Simulation summary

Calculations on MgAl₂S₄ (Pmn2₁) with r2SCAN yield a bulk modulus B of 41 GPa.
With r2SCAN+U, we obtain for CaMn₂GeN₄ (P2₁/c) a magnetic moment per atom of 0.00 μ_B/atom.